Calculated properties

Task: estimate the EAM (force field) result for FeCo<sub>2</sub>Ni<sub>4</sub> [No. 160] (remark: without LO-TO splitting).
Answer: highest phonon wavenumber at q = 0 (without LO–TO splitting) 309 cm^-1